Simulation summary

According to transition-state theory with Eckart tunneling on PW6B95-D3(BJ)//ωB97X-D3(BJ), the gas-phase reaction Hf(CH3)2Cp2 + SiH3OSiOSiH3 → Hf(Si(CH3)(OSiH3)2)(CH3)Cp2 (second reactant: a molecular model of a twofold Si, which is a silylene; surface modeled: silica) (remark: not checked against measurements; overstated, as the saddle lies below the reactants) has a decadic logarithm of the reaction rate constant in cm³ per molecule per second at 100 °C in the high-pressure limit of -13.0, a decadic logarithm of the reaction rate constant in cm³ per molecule per second at 200 °C in the high-pressure limit of -13.7, a decadic logarithm of the reaction rate constant in cm³ per molecule per second at 300 °C in the high-pressure limit of -14.2 and a decadic logarithm of the reaction rate constant in cm³ per molecule per second at 400 °C in the high-pressure limit of -14.5.

At the r²SCAN+rVV10 level, Ti-substituted Pca2₁ Hf0.25Zr0.75O2, 3.12% of cation sites (0 GPa, Zr24Hf7TiO64 quasirandom supercell, single configuration) shows a cell volume divided by the number of cation sites of 33.57 Å3 and a mean polar shift of the anions from ideal fluorite positions of 0.284 Å.

According to r²SCAN+rVV10, the reaction Se-Se + HF → Se-F + H-Se of one molecule with one Se-Se bond in glassy As2Se3 (at one 2.35 Å bond picked for a low transition state, with the attacked Se bonded to 1 Se and 1 As, and the leaving Se to 1 Se and 1 As at an angle of 92° to the bond, at the transition state) (remark: a learned potential made the glass; other bonds change too; the highest of 2 saddles; the attacked bond doesn't fully break; a higher saddle may lie on the way) has an imaginary frequency (rest of the glass fixed) of 26 cm⁻¹, a distance between the attacked and leaving Se atoms of 2.43 Å, an interatomic distance from the attacked Se center to the F of the reacting molecule of 2.44 Å, an internuclear distance r from the transferred H to the F of the attacking molecule of 5.06 Å and an internuclear distance r from the migrating H to the leaving-group Se of 1.48 Å.

According to HSE06 on r²SCAN+rVV10 geometries, anion-doped polar o-ZrO2 with 1.56% of the anion sites occupied by C and 1.56% of the O sites vacant as charge compensation (mechanically free Zr32CO62 cell, single-domain switching, spacer layers turning polar and polar layers nonpolar) (remark: not checked against measurements) has a polarization reversal barrier of 30.3 meV per formula unit.

At the r²SCAN+rVV10 level, polar orthorhombic (Pca21) HfO2 with Y on 6.25% of the cation sites and Ta on 6.25% of the cation sites ((001) film at 0% biaxial strain, one quasi-random Hf28Y2Ta2O64 cell, uniform polarization reversal with the polar and spacer layers swapping roles) shows a mean anion–cation relative displacement of 0.569 Å and a path-averaged Z* per anion of -1.95 e.

At the RPBE//rev-vdW-DF2 level, RuCl2(CO)3 adsorbed on Al-terminated RuAl(100) precovered with 3.7 C2H5 per nm² (1.07 nm² cell) (remark: the same calculation in rev-vdW-DF2 missed its lab check on clean surfaces; the layer rearranges into a higher form than its reference, and a lower one may exist) shows an adsorption energy, with more negative values meaning stronger binding of -1.26 eV.

According to RPBE on rescaled r²SCAN geometries, a free-standing [001] nanowire (d = 0.92 nm) of orthorhombic hafnium disilicide (space group Cmcm) (wire stoichiometry Hf5Si10, 15 atoms in the 1D unit cell) (remark: this method missed its lab check on elements' work functions; partly reconstructed from the ideal cut) has a work function of 4.21 eV.

According to HSE06, B_C–Al_Si in 4H-silicon carbide (4H polytype, charge -1, spin 1/2, on the hexagonal site of Si and the quasi-cubic site of C, about Cs symmetry, nucleus: C with 3 Si at 1.85 Å and 1 Al at 1.96 Å, 3.29 Å from the atom with the most spin) has a ¹³C isotropic hyperfine parameter a_iso of 9.63 MHz, a b(¹³C) (where A∥ = a + 2b) of 3.41 MHz, a local spin population from Voronoi analysis of 0.030 electrons, a PAW-sphere s spin population of the atom of 0.002 electrons and an atomic p spin population ρ_p (PAW sphere) of 0.017 electrons.

According to optB88-vdW//rev-vdW-DF2, the reaction H2* + I* → HI* + H* on Al/Cu-terminated θ-CuAl2(101) (remark: not checked against measurements) has a ΔE_rxn (species adsorbed separately) of 1.26 eV.

At the HSE06 level, H_i–Na_Zn in zinc-blende ZnS (space group F-43m) (ground-state configuration in each charge state) (remark: not checked against measurements) shows a lowest principal elastic dipole moment at charge 0 (positive sign: defect expands the lattice) of 4.2 eV, a middle principal value of the elastic dipole tensor P_ij at q = 0 (positive = expands the crystal) of 9.6 eV and a largest eigenvalue of the defect force-dipole tensor at charge 0 (positive when the defect expands the lattice) of 9.6 eV.

At the harmonic transition-state theory on rev-vdW-DF2 level, the reaction Ir(EtCp)(chd)* → Ir(cyclo[C(CHCH3)CHCHCHCH])(chd)* + H* on Ir(211) precovered with 5.5 H per nm² (1.82 nm² cell, chd: 1,3-cyclohexadiene) (remark: this method missed its lab check on clean surfaces' barriers; an adsorbate's ring lies on the surface, and has nearly left its metal; may be too fast, as any rise to the separated fragments isn't counted) shows a base-10 logarithm of the forward reaction rate constant in s⁻¹ at 200 °C of 5.9, a base-10 logarithm of the forward reaction rate constant in s⁻¹ at 300 °C of 7.0 and a base-10 logarithm of the forward reaction rate constant in s⁻¹ at 400 °C of 7.9.

According to LAK ΔSCF on r²SCAN geometries, a metal with a share of the trapped electrons at interstitial H (charge -1; with two electrons trapped on metals) in a-In–Ga–Zn–O with cation ratio In:Ga:Zn = 2:1:1 (remark: not checked against measurements; a learned potential made the glass; without the cell's charged background, about 0.2 eV higher per unit of positive charge; most sites may ionize in a larger cell; some sites aren't minima in HSE06; most sites include a lasting rearrangement of the glass; most sites are probably less stable than at charge +1) has a ΔE_B(In 3d) relative to the In average in the defect-free film (mean of 45 sites where the atom is In) of -0.41 eV, a minimum In 3d core-level binding-energy shift over 45 In sites (relative to the In mean in the defect-free film) of -1.00 eV, a highest In 3d core-level shift among 45 In sites, relative to the mean In 3d binding energy of the defect-free film of 0.22 eV, an average In 3d chemical shift for indium bonded to 3 O (10 sites, relative to the mean indium binding energy in the defect-free film) of -0.29 eV, an average In 3d chemical shift for indium bonded to 4 O (24 sites, relative to the mean indium binding energy in the defect-free film) of -0.41 eV and an average In 3d chemical shift for indium bonded to 5 O (11 sites, relative to the mean indium binding energy in the defect-free film) of -0.53 eV.

According to r²SCAN+rVV10//rev-vdW-DF2, the reaction SiH(CH3)3* → Si(CH3)3* + H* on Ru(0001) precovered with 2.5 acac per nm² (1.59 nm² cell, acac: acetylacetonate) (remark: the same calculation in rev-vdW-DF2 missed its lab check on clean surfaces' barriers; the barrier may be far too high, as the top wasn't joined to the reactant; no saddle, as the path falls straight to the products) has a maximum energy along the proposed reaction path, relative to the adsorbed reactant of 0.15 eV.

According to PBEsol on rescaled r²SCAN geometries, the complex of substitutional Ru_Mo with off-centre F_Mo in cubic molybdenum (space group Im-3m) (108-atom host supercell) (remark: the same calculation in r2SCAN missed its lab check on indium's pairs in Cu and Ag; may include binding to the vacancy beside F) has a binding energy (most stable structure identified, positive for attraction and negative for repulsion) of 0.381 eV.

At the DD-RSH-CAM level, the Sr_In defect in monoclinic ordered In0.125Al0.875N (space group Cm) (atomically ordered alloy) (remark: a charge may not be stable; this method missed its lab check on levels) shows a ZPL of the conduction-band-to-defect transition (initial charge state 0) of 3.11 eV, a reorganization energy for electron capture by the q = 0 defect of 0.90 eV, a mean phonon energy of the q → q − 1 electron-capture transition with q = 0 of 71 meV, a Huang–Rhys factor (lower bound) for electron capture in the 0 charge state of 12.7, a classical CC-diagram barrier to nonradiative electron trapping by a defect of charge 0 of 1.35 eV and a peak emission energy E_em for electron capture at charge 0 (if radiative) of 2.21 eV.

According to r2SCAN, V_O–2H complex near the interface of a-SiO2 on a-InGaZnO4 (5.6 Å from interface 2 on the amorphous SiO2 side) (remark: one site in one model; the passivant doesn't stay bonded at the defect; includes a wider rearrangement of the stack; an unsure charge correction; its depth differs with its charge; not checked against measurements) has an E_bind(2 H) referenced to free atoms, positive for binding, at E_F = E_V of a-InGaZnO4 of 9.43 eV, a total detachment energy of 2 H to free atoms, Fermi level at midgap of amorphous InGaZnO4 of 7.92 eV and an energy required to remove 2 H as free atoms, with E_F at the CBM of amorphous InGaZnO4 of 6.11 eV.

At the HSE06 level, a Ga vacancy with added 3 H near the interface of Si3N4 on the polar faces of Al0.25Ga0.75N (3.2 Å into the Al0.25Ga0.75N from interface 1, the metal face, (0001), of Al0.25Ga0.75N against Si3N4) (remark: one site in one model; this method missed its lab check) shows a (+1/0) charge transition level above the VBM of Al0.25Ga0.75N of 0.65 eV.

At the r2SCAN level, Si3Ge:Bi (P-4m2, [Bi] = 1.9×10²⁰ cm⁻³, 0.521% of Si sites) (ordered alloy, periodic neutral dopants, site beside 2 Si and 2 Ge, undoped r2SCAN lattice, site symmetry mm2, no SOC) (remark: not checked against measurements) shows a calculated E_C − E_V of the undoped host of 0.553 eV.

At the PBEsol on HSE06 geometries level, V_Ga–As_Ga in zinc-blende gallium(III) arsenide (charge 0, spin 1/2, about C1 symmetry, nucleus: As with 4 Ga at 2.45 to 2.48 Å, 4.05 Å from the atom with the most spin) (remark: probably depends on the cell's size) shows a ⁷⁵As nuclear quadrupole coupling constant of 9.37 MHz and a local spin population from Voronoi analysis of 0.044 electrons.

At the LAK on r²SCAN geometries level, a Ga atom (bonded to 4 O; 3.46 Å from the defect) at an O vacancy with one H 3.0 Å away (charge -1; as H on metal; the missing O was bonded to 3 Ga; the metals nearest to the vacant site are Ga at 1.5 Å, Ga at 1.8 Å, Ga at 2.3 Å, Ga at 3.2 Å and Ga at 3.5 Å) in non-crystalline Ga2O3 (remark: such values missed their lab check; a learned potential made the glass; metals trap two of the electrons) shows a ⁷¹Ga NMR quadrupolar coupling parameter C_Q of 19.7 MHz.

According to RPBE//rev-vdW-DF2, the dissociation of adsorbed BF3 into adsorbed BF2 and F on Pt(111) (remark: not checked against measurements) has a ΔE_rxn (species adsorbed separately) of 1.49 eV.

According to PBEsol ΔSCF on HSE06 geometries, an added Cl atom (bonded to 1 Si at 2.07 Å; 4.3 Å into the amorphous Si4O5N2 from the interface) at a Si dangling bond (backed by two N and one O) with added Cl (charge 0; 4.2 Å into the amorphous Si4O5N2 from the interface) in a stack of Si4O5N2/Si(001) interface (remark: atoms' shifts narrowly missed their lab check; one small model of the interface) has a Si-VBM-referenced Cl 2p3/2 binding energy E_b with single-line calibration to experiment of 199.30 eV.

At the LC-ωPBE-D3(BJ)/SMD//B3LYP-D4 level, the aqueous cleavage of the Si-Si bond of SiH(OSiH3)(SiH3)-SiH3 (a cluster model of silicon's native oxide) by water (helped by NH3) (3 further explicit waters, etchant at 1 mol/L, associative path) (remark: this method missed its lab check; the change with temperature is unreliable) shows a log10 of the reaction rate per bond in 1/s from the Eyring equation at 80 °C with 1 M etchant of 1.7.

According to HSE06 on r²SCAN+rVV10 geometries, (Mg, W) co-doped layered hexagonal GaN with 12.5% Mg and 4.17% W on the cation sites, layers held flat (0 GPa, Ga40Mg6W2N48 quasirandom supercell, single configuration) (remark: not checked against measurements) has a relative energy with respect to the wurtzite phase of 338.7 meV per formula unit.